Simulation summary

## Y at the Σ3 (111)[1-10] symmetric tilt grain boundary in bcc Mo, substituting on the most open Mo site, one solute atom per 0.69 nm²
r2SCAN meta-GGA results
remark: this method missed its lab check
energy of the segregated solute minus that of the solute on a substitutional site in bulk Mo: -1.21 eV

## nickel at the Mo(110)//bcc Ta(110) coincidence interphase boundary, substituting on the most compressed Mo site, one solute atom per 0.63 nm², matched at 9:8 surface cells, rotated by 19.5°, Ta strained by 1.1% and 1.1%
r2SCAN meta-GGA results
remark: not checked against measurements; an idealized interface, with no sites tried inside the Ta; an atom of the conductor has entered the other material
energy of the segregated solute minus that of the solute on a substitutional site in bulk Mo: 0.21 eV

## Au at the coincidence-site interface joining Mo(110) to TiN(001), one solute atom per 0.84 nm², matched at 12:10 surface cells, rotated by 26.2°, TiN strained by -1.9% and -4.1%
RPBE results
remark: not checked against measurements; an idealized interface, with no sites tried inside the TiN
ΔE_seg for the most stable segregation site, bulk Mo substitutional reference (negative = attractive): -1.13 eV

## gallium at the coincidence-lattice interface between the (110) face of Mo and the (0001) face of Ru, substituting on the most compressed Mo site, one solute atom per 1.05 nm², matched at 15:16 surface cells, rotated by 24.7°, Ru strained by 3% and 0.9%
r2SCAN meta-GGA results
remark: not checked against measurements; an idealized interface, with no sites tried inside the Ru
energy of the segregated solute minus that of the solute on a substitutional site in bulk Mo: -0.22 eV

## Ga segregant at the coincidence interface between Mo(110) and β-Si3N4(0001), substituting for Mo 1.1 Å from the interface plane, one solute atom per 1.05 nm², matched at 15:2 surface cells, rotated by 19.5°, Si3N4 strained by 3.6% and 1.5%
r2SCAN meta-GGA results
remark: not checked against measurements; an idealized interface, with no sites tried inside the Si3N4
energy of the segregated solute minus that of the solute on a substitutional site in bulk Mo: -0.48 eV